Relaxed structures from a DFT study of interstitial C at the 30° Shockley partial in C (Fd-3m)

They can include metastable forms and reference structures, such as a clean host or a free molecule. Learned potentials proposed many of the starting structures, and made any amorphous part.

The defect in the dipole's cell (C577, charge -1, net moment 1 μB), relaxed in r2SCAN:
577
Lattice="13.4648 -12.3769 0.6472 12.7765 12.3769 -0.4994 0 0 10.0687" pbc="T T T"
C 7.865 5.919 -0.168
C 10.814 3.853 -0.055
C 15.18 3.862 -0.055
C 16.62 4.384 -0.089
C 16.611 5.914 -0.091
C 9.34 6.429 -0.091
C 18.055 6.432 -0.134
C 9.365 7.978 -0.055
C 9.401 1.785 -0.027
C 13.773 1.803 -0.003
C 10.847 2.312 -0.022
C 12.268 4.369 -0.045
C 12.26 5.91 -0.046
C 13.714 6.423 -0.045
C 13.726 7.963 -0.023
C 10.842 8.487 -0.01
C 15.174 8.472 -0.037
C 15.199 10.012 0.003
C 8.114 -0.29 0.129
C 9.505 0.239 0.07
C 10.913 10.034 0.065
C 12.36 10.547 0.068
C 8.14 -1.852 0.201
C 18.406 -4.351 0.305
C 6.735 -3.941 0.309
C 6.734 -2.454 0.301
C 5.281 -4.428 0.372
C 19.929 -3.888 0.444
C 20.141 -2.358 0.529
C 3.854 -1.858 0.473
C 3.886 -0.279 0.565
C 2.507 0.253 0.632
C 2.629 1.818 0.747
C 21.558 -1.811 0.8
C 25.891 -0.259 0.786
C 24.472 0.273 0.827
C 4.13 2.319 0.806
C 21.552 -0.23 0.932
C 4.162 3.866 0.863
C 21.672 2.391 0.998
C 21.682 3.913 1.008
C 5.645 4.359 0.977
C 20.24 1.892 1.099
C 8.609 3.842 1.143
C 18.789 4.409 1.098
C 18.783 5.93 1.099
C 7.141 6.423 1.069
C 6.026 -0.435 1.201
C 18.929 -0.236 1.248
C 7.182 1.747 1.154
C 15.949 1.811 1.224
C 8.638 2.296 1.186
C 13.034 2.315 1.247
C 17.379 2.335 1.173
C 13.003 3.856 1.22
C 17.353 3.875 1.153
C 10.073 4.364 1.185
C 14.449 4.372 1.207
C 10.07 5.91 1.184
C 14.439 5.909 1.205
C 11.534 6.423 1.214
C 15.887 6.424 1.183
C 11.553 7.967 1.244
C 15.892 7.956 1.198
C 14.574 -0.254 1.307
C 7.346 0.204 1.349
C 11.654 0.254 1.321
C 16.008 0.267 1.271
C 11.591 1.797 1.259
C 13.013 8.48 1.254
C 13.057 10.025 1.306
C 14.504 10.539 1.296
C 11.754 -10.536 1.399
C 13.209 -10.024 1.395
C 13.24 -8.481 1.431
C 14.702 -7.971 1.445
C 11.785 -4.374 1.442
C 13.23 -3.857 1.427
C 13.194 -2.316 1.39
C 17.632 -2.307 1.426
C 10.283 -1.814 1.408
C 14.637 -1.798 1.372
C 10.223 -0.27 1.352
C 10.35 -7.957 1.471
C 10.352 -6.426 1.477
C 14.713 -6.427 1.458
C 11.798 -5.911 1.455
C 16.178 -5.915 1.486
C 16.171 -4.367 1.467
C 8.884 -3.881 1.49
C 17.642 -3.848 1.504
C 8.858 -2.344 1.458
C 6.009 -1.908 1.55
C 19.126 -1.775 1.483
C 20.24 0.411 1.454
C 19.125 -6.455 1.621
C 7.455 -5.936 1.555
C 7.449 -4.416 1.552
C 20.63 -4.413 1.723
C 4.559 -3.915 1.657
C 4.575 -2.391 1.675
C 4.739 0.215 1.797
C 22.121 -3.89 1.857
C 1.789 -0.268 1.877
C 0.372 0.262 1.918
C 22.221 -2.337 1.985
C 23.675 -1.824 1.998
C 23.76 -0.251 2.08
C 22.377 0.285 2.14
C 4.864 1.767 2.061
C 22.396 1.859 2.21
C 6.385 2.248 2.304
C 19.508 2.442 2.343
C 6.386 3.822 2.288
C 19.504 3.932 2.341
C 20.958 4.424 2.287
C 18.1 1.84 2.425
C 7.863 4.348 2.366
C 16.623 4.382 2.426
C 7.865 5.902 2.357
C 16.613 5.914 2.424
C 9.339 6.421 2.433
C 18.058 6.432 2.382
C 16.732 -0.245 2.546
C 18.131 0.273 2.478
C 9.392 1.783 2.494
C 13.775 1.803 2.511
C 10.843 2.309 2.497
C 15.212 2.322 2.484
C 10.812 3.851 2.464
C 15.182 3.861 2.46
C 12.267 4.368 2.474
C 12.26 5.909 2.474
C 13.715 6.423 2.473
C 9.359 7.97 2.469
C 13.727 7.964 2.496
C 10.833 8.484 2.513
C 15.179 8.475 2.481
C 15.213 10.017 2.52
C 13.915 -10.547 2.641
C 15.387 -2.314 2.646
C 12.451 -1.803 2.636
C 16.844 -1.79 2.64
C 12.399 -0.259 2.584
C 9.465 0.241 2.601
C 13.832 0.259 2.558
C 10.889 10.032 2.584
C 12.346 10.546 2.591
C 11.052 -10.01 2.683
C 15.386 -10.033 2.66
C 11.071 -8.473 2.711
C 15.423 -8.49 2.705
C 12.52 -7.964 2.699
C 12.526 -6.425 2.709
C 9.626 -5.918 2.748
C 13.98 -5.912 2.709
C 9.614 -4.386 2.736
C 13.967 -4.371 2.694
C 11.052 -3.864 2.7
C 15.422 -3.856 2.698
C 11.019 -2.323 2.665
C 8.117 -1.834 2.723
C 8.022 -0.299 2.657
C 16.898 -7.987 2.752
C 8.182 -6.437 2.79
C 16.91 -6.435 2.766
C 18.384 -5.926 2.834
C 18.384 -4.364 2.811
C 6.716 -3.898 2.83
C 6.701 -2.353 2.822
C 5.278 -4.42 2.89
C 19.87 -3.846 2.898
C 19.872 -2.272 2.864
C 3.889 -1.857 2.989
C 3.991 -0.299 3.07
C 2.553 0.248 3.132
C 21.432 -1.783 3.176
C 20.272 0.422 3.165
C 25.878 -0.26 3.316
C 2.64 1.812 3.259
C 4.134 2.311 3.318
C 21.591 -0.224 3.352
C 24.458 0.27 3.356
C 4.163 3.861 3.377
C 20.255 1.897 3.526
C 21.678 2.394 3.494
C 21.685 3.915 3.519
C 5.644 4.357 3.493
C 18.787 4.412 3.623
C 18.782 5.932 3.622
C 7.122 6.441 3.569
C 18.96 -0.208 3.718
C 7.159 1.738 3.682
C 15.943 1.813 3.742
C 8.631 2.289 3.707
C 17.373 2.341 3.691
C 8.604 3.837 3.663
C 13.002 3.856 3.736
C 17.35 3.879 3.672
C 10.071 4.362 3.705
C 14.448 4.373 3.723
C 10.065 5.909 3.704
C 14.439 5.909 3.722
C 11.53 6.424 3.733
C 15.885 6.424 3.699
C 15.89 7.954 3.716
C 14.565 -0.253 3.826
C 11.656 0.254 3.829
C 15.996 0.269 3.792
C 11.591 1.797 3.773
C 13.033 2.316 3.762
C 11.544 7.968 3.763
C 13.008 8.48 3.771
C 13.047 10.024 3.821
C 14.502 10.539 3.811
C 11.749 -10.539 3.92
C 13.205 -10.025 3.915
C 13.237 -8.483 3.95
C 13.225 -3.858 3.941
C 13.187 -2.316 3.9
C 17.589 -2.294 3.944
C 10.284 -1.814 3.919
C 14.624 -1.799 3.881
C 10.23 -0.269 3.859
C 7.268 0.203 3.934
C 10.35 -7.956 3.987
C 14.699 -7.972 3.962
C 10.352 -6.425 3.994
C 14.709 -6.428 3.975
C 11.797 -5.912 3.972
C 16.172 -5.917 4.002
C 11.783 -4.374 3.958
C 16.16 -4.368 3.981
C 8.884 -3.882 4.001
C 17.625 -3.846 4.015
C 8.86 -2.344 3.97
C 19.073 -1.747 3.973
C 19.117 -6.454 4.134
C 7.455 -5.936 4.064
C 7.45 -4.416 4.059
C 20.593 -4.369 4.21
C 4.555 -3.918 4.18
C 4.565 -2.399 4.211
C 5.984 -1.904 4.161
C 22.078 -3.869 4.357
C 1.798 -0.27 4.383
C 4.658 0.221 4.381
C 0.378 0.26 4.424
C 22.106 -2.316 4.452
C 23.606 -1.815 4.496
C 5.969 -0.432 4.525
C 23.693 -0.25 4.606
C 4.842 1.776 4.59
C 22.249 0.294 4.662
C 22.352 1.853 4.726
C 6.377 2.26 4.824
C 6.38 3.828 4.806
C 20.96 4.417 4.803
C 18.109 1.841 4.934
C 19.533 2.352 4.855
C 19.52 3.897 4.853
C 7.856 4.356 4.879
C 16.617 4.389 4.94
C 7.853 5.92 4.867
C 16.61 5.917 4.939
C 9.326 6.434 4.945
C 18.055 6.434 4.898
C 16.745 -0.237 5.046
C 18.197 0.309 4.984
C 9.4 1.784 5.008
C 13.769 1.804 5.027
C 10.846 2.311 5.013
C 15.204 2.326 4.998
C 10.813 3.853 4.981
C 15.178 3.864 4.976
C 12.267 4.369 4.99
C 12.258 5.91 4.99
C 13.713 6.423 4.99
C 9.331 7.989 4.981
C 13.724 7.963 5.012
C 10.812 8.491 5.025
C 15.174 8.472 4.998
C 15.199 10.012 5.038
C 16.786 -1.785 5.136
C 12.389 -0.259 5.101
C 9.505 0.239 5.104
C 13.819 0.26 5.073
C 10.843 10.033 5.093
C 12.327 10.548 5.099
C 13.917 -10.549 5.155
C 11.034 -10.02 5.201
C 15.388 -10.036 5.175
C 11.063 -8.478 5.229
C 15.422 -8.492 5.221
C 12.516 -7.968 5.217
C 12.523 -6.427 5.226
C 13.975 -5.915 5.226
C 13.959 -4.372 5.209
C 11.05 -3.863 5.218
C 15.406 -3.856 5.211
C 11.015 -2.323 5.182
C 15.355 -2.309 5.15
C 8.14 -1.852 5.236
C 12.447 -1.803 5.152
C 8.114 -0.29 5.164
C 16.896 -7.989 5.268
C 8.18 -6.435 5.306
C 16.904 -6.438 5.281
C 9.624 -5.917 5.265
C 18.374 -5.926 5.348
C 9.612 -4.385 5.253
C 18.361 -4.362 5.319
C 6.736 -3.94 5.343
C 6.735 -2.454 5.335
C 19.804 -2.244 5.316
C 5.281 -4.428 5.406
C 19.835 -3.827 5.39
C 3.854 -1.858 5.508
C 3.886 -0.279 5.6
C 21.345 -1.766 5.713
C 2.506 0.253 5.667
C 25.878 -0.262 5.819
C 2.628 1.817 5.781
C 4.128 2.319 5.84
C 21.5 -0.22 5.938
C 24.456 0.265 5.861
C 4.157 3.864 5.897
C 21.664 2.39 6.028
C 21.679 3.913 6.04
C 5.64 4.361 6.01
C 20.223 1.908 6.129
C 18.785 4.418 6.129
C 18.782 5.934 6.132
C 7.11 6.452 6.081
C 6.026 -0.435 6.236
C 7.181 1.747 6.189
C 8.637 2.297 6.221
C 17.362 2.364 6.196
C 8.606 3.846 6.176
C 17.344 3.89 6.18
C 10.07 4.368 6.218
C 14.448 4.373 6.241
C 10.062 5.917 6.216
C 14.439 5.91 6.239
C 11.528 6.428 6.246
C 15.886 6.424 6.216
C 15.892 7.956 6.231
C 14.558 -0.249 6.334
C 18.856 -0.184 6.27
C 15.983 0.278 6.296
C 11.59 1.797 6.293
C 15.936 1.822 6.251
C 13.033 2.316 6.281
C 13.002 3.856 6.254
C 11.541 7.973 6.274
C 13.005 8.482 6.284
C 13.041 10.026 6.332
C 14.497 10.54 6.325
C 11.746 -10.542 6.432
C 13.204 -10.027 6.429
C 13.184 -2.315 6.419
C 17.502 -2.291 6.406
C 10.283 -1.814 6.443
C 14.615 -1.795 6.397
C 18.927 -1.757 6.373
C 10.223 -0.27 6.386
C 7.346 0.205 6.383
C 11.653 0.254 6.355
C 13.236 -8.485 6.466
C 10.348 -7.958 6.505
C 14.697 -7.975 6.479
C 10.351 -6.426 6.511
C 14.705 -6.431 6.492
C 11.797 -5.912 6.489
C 16.164 -5.922 6.518
C 11.783 -4.374 6.476
C 16.144 -4.374 6.493
C 8.884 -3.881 6.525
C 13.225 -3.857 6.46
C 17.586 -3.852 6.517
C 8.858 -2.343 6.493
C 20.204 0.433 6.485
C 7.455 -5.934 6.589
C 7.45 -4.415 6.586
C 6.01 -1.908 6.584
C 19.108 -6.452 6.65
C 20.566 -4.358 6.716
C 4.559 -3.915 6.691
C 4.575 -2.391 6.709
C 4.739 0.216 6.831
C 22.051 -3.857 6.883
C 1.785 -0.268 6.909
C 0.366 0.261 6.949
C 22.04 -2.325 7.008
C 23.586 -1.817 7.022
C 23.732 -0.253 7.11
C 4.864 1.768 7.095
C 22.354 0.281 7.17
C 22.386 1.858 7.237
C 6.385 2.251 7.338
C 6.384 3.828 7.32
C 20.957 4.426 7.32
C 18.072 1.882 7.438
C 19.495 2.461 7.37
C 19.499 3.943 7.373
C 7.858 4.36 7.393
C 7.856 5.927 7.38
C 18.057 6.433 7.417
C 18.072 0.357 7.469
C 9.392 1.784 7.527
C 13.773 1.804 7.546
C 10.843 2.31 7.531
C 15.208 2.326 7.518
C 10.811 3.853 7.496
C 15.18 3.864 7.495
C 12.267 4.369 7.507
C 16.621 4.386 7.461
C 12.258 5.911 7.505
C 16.612 5.916 7.459
C 9.33 6.437 7.459
C 13.714 6.424 7.506
C 9.344 7.992 7.494
C 13.725 7.965 7.527
C 10.823 8.493 7.537
C 15.178 8.475 7.513
C 19.456 -2.324 7.592
C 12.398 -0.258 7.62
C 16.694 -0.219 7.565
C 9.466 0.242 7.635
C 13.828 0.261 7.593
C 10.869 10.038 7.605
C 15.211 10.017 7.551
C 12.336 10.549 7.609
C 13.912 -10.549 7.674
C 11.045 -10.012 7.714
C 15.384 -10.034 7.694
C 11.068 -8.474 7.745
C 15.42 -8.493 7.74
C 12.518 -7.965 7.734
C 12.524 -6.425 7.744
C 13.977 -5.913 7.745
C 13.963 -4.371 7.73
C 11.053 -3.863 7.736
C 15.412 -3.853 7.733
C 11.02 -2.323 7.702
C 15.355 -2.306 7.675
C 12.452 -1.802 7.673
C 16.774 -1.775 7.654
C 8.023 -0.299 7.692
C 16.892 -7.989 7.787
C 8.182 -6.435 7.824
C 16.9 -6.442 7.8
C 9.626 -5.917 7.782
C 9.615 -4.386 7.771
C 18.341 -4.382 7.833
C 8.118 -1.834 7.758
C 18.362 -5.931 7.866
C 5.278 -4.419 7.924
C 6.717 -3.898 7.865
C 19.762 -3.802 7.86
C 6.702 -2.353 7.857
C 3.888 -1.857 8.021
C 3.991 -0.299 8.103
C 2.553 0.248 8.165
C 20.25 0.439 8.151
C 25.873 -0.259 8.343
C 2.64 1.813 8.292
C 21.588 -0.178 8.418
C 24.454 0.272 8.387
C 4.134 2.313 8.353
C 4.163 3.864 8.411
C 21.408 -1.673 8.515
C 20.244 1.905 8.547
C 21.673 2.396 8.527
C 5.646 4.364 8.526
C 18.874 -0.134 8.628
C 21.684 3.915 8.553
C 7.127 6.463 8.593
C 18.887 -1.625 8.691
C 7.16 1.74 8.715
C 8.631 2.292 8.739
C 17.369 2.348 8.728
C 8.604 3.843 8.693
C 17.348 3.882 8.712
C 10.071 4.365 8.734
C 18.787 4.413 8.66
C 10.066 5.913 8.732
C 18.782 5.932 8.659
C 15.885 6.423 8.734
C 15.991 0.274 8.83
C 11.592 1.798 8.808
C 15.941 1.817 8.781
C 13.034 2.316 8.798
C 13.003 3.856 8.771
C 14.449 4.373 8.758
C 14.439 5.909 8.756
C 11.531 6.425 8.762
C 11.549 7.97 8.789
C 15.89 7.954 8.75
C 13.011 8.481 8.8
C 13.05 10.025 8.846
C 14.503 10.539 8.838
C 13.203 -10.024 8.948
C 13.191 -2.315 8.943
C 14.628 -1.795 8.926
C 10.231 -0.268 8.894
C 14.565 -0.251 8.867
C 11.657 0.254 8.865
C 11.745 -10.538 8.952
C 13.237 -8.482 8.984
C 10.35 -7.956 9.021
C 14.699 -7.971 8.997
C 10.352 -6.425 9.028
C 14.71 -6.426 9.011
C 11.798 -5.911 9.007
C 16.174 -5.914 9.039
C 11.785 -4.373 8.995
C 16.166 -4.362 9.023
C 8.885 -3.882 9.036
C 13.229 -3.857 8.98
C 8.86 -2.344 9.005
C 17.547 -2.269 8.956
C 10.285 -1.814 8.955
C 7.269 0.204 8.968
C 7.455 -5.936 9.099
C 7.45 -4.416 9.093
C 17.634 -3.832 9.052
C 19.119 -6.443 9.165
C 4.554 -3.918 9.214
C 4.564 -2.399 9.245
C 5.983 -1.904 9.194
C 20.609 -4.338 9.253
C 20.133 -1.775 9.331
C 22.114 -3.849 9.396
C 1.799 -0.269 9.414
C 4.658 0.222 9.415
C 0.38 0.261 9.456
C 22.257 -2.294 9.57
C 23.678 -1.808 9.553
C 5.969 -0.432 9.559
C 23.712 -0.239 9.643
C 4.843 1.778 9.623
C 22.264 0.318 9.709
C 22.357 1.863 9.768
C 6.383 3.83 9.838
C 20.96 4.414 9.838
C 6.378 2.262 9.858
C 19.538 2.341 9.89
C 19.522 3.89 9.89
C 7.861 4.358 9.91
C 18.212 0.284 9.999
C 18.119 1.824 9.973
C 15.209 2.323 10.038
C 12.393 -0.259 10.139
C 16.764 -0.242 10.088
C 13.826 0.259 10.113
C 13.918 -10.547 10.187
C 11.037 -10.013 10.236
C 15.389 -10.034 10.208
C 13.968 -4.369 10.248
C 11.018 -2.323 10.219
C 15.385 -2.308 10.208
C 12.452 -1.803 10.191
C 16.835 -1.781 10.193
C 11.065 -8.475 10.263
C 15.425 -8.49 10.255
C 12.518 -7.965 10.252
C 16.901 -7.986 10.303
C 8.18 -6.437 10.341
C 12.526 -6.425 10.262
C 16.914 -6.431 10.318
C 9.624 -5.918 10.3
C 13.98 -5.912 10.262
C 9.612 -4.385 10.288
C 11.051 -3.863 10.253
C 15.423 -3.852 10.255
C 18.39 -5.917 10.386
